DFT results

At the DFT (r2SCAN) level, B32 LiIn shows a lowest zone-center optical phonon frequency (negative if imaginary) of 134.4 cm⁻¹. According to DFT-PBE, CdZnS2 in R3m has a lowest zone-center optical phonon frequency (negative if imaginary) of 55.62 cm⁻¹. According to DFT (r2SCAN), Sr2Ca2Sb2O in Imm2 has a lowest zone-center optical phonon frequency (negative if imaginary) of 65.39 cm⁻¹. According to PET-OMat-S (machine-learned potential), MgHgZn2Te4 in No. 115 (uniaxial strain ∥ [100]: -0.75%) has a lowest zone-center optical phonon frequency (negative if imaginary) of 28.89 cm⁻¹. At the MACE-MPA-0 (machine-learned potential) level, InGaAlAs3 in No. 156 shows a lowest zone-center optical phonon frequency (negative if imaginary) of 44.77 cm⁻¹. At the MACE-MPA-0+D3(BJ) (machine-learned potential) level, BaAl2PbO6 in No. 121 shows a lowest zone-center optical phonon frequency (negative if imaginary) of -111.6 cm⁻¹. At the DFT-PBEsol level, NaCl-type hafnium monocarbide (uniaxial strain ∥ [001]: +1%) shows a lowest zone-center optical phonon frequency (negative if imaginary) of 422.4 cm⁻¹. According to DFT-PBEsol, hcp metallic lithium in No. 194 (remark: doubtful) has a lowest zone-center optical phonon frequency (negative if imaginary) of 126.0 cm⁻¹. According to PET-OMat-S (machine-learned potential), GeSb2SeTe3 in No. 44 has a lowest zone-center optical phonon frequency (negative if imaginary) of -99.82 cm⁻¹. According to DFT-PBEsol, alpha-lanthanum dicarbide has a lowest zone-center optical phonon frequency (negative if imaginary) of 289.0 cm⁻¹. At the DFT-PBEsol level, Ta3Al in No. 223 (at the lattice parameters of W3Al) shows a lowest zone-center optical phonon frequency (negative if imaginary) of -72.52 cm⁻¹. According to DFT-PBEsol, MgIn2TiS6 in R3 (on the lattice of MgBi2TiS6) has a lowest zone-center optical phonon frequency (negative if imaginary) of 65.79 cm⁻¹. According to MACE-MPA-0+D3(BJ) (machine-learned potential), InAl2Sb3 in No. 156 (under 1.5 GPa pressure) has a lowest zone-center optical phonon frequency (negative if imaginary) of 34.45 cm⁻¹. According to vdW-DF-C09, SnReS4 in No. 187 has a lowest zone-center optical phonon frequency (negative if imaginary) of 38.52 cm⁻¹. According to DFT (LDA), TlAlSb2 in No. 115 has a lowest zone-center optical phonon frequency (negative if imaginary) of 35.62 cm⁻¹. At the PET-MAD-S 1.6 (machine-learned potential) level, a two-dimensional structure of molybdenum(IV) sulfide shows a lowest zone-center optical phonon frequency (negative if imaginary) of 260.4 cm⁻¹.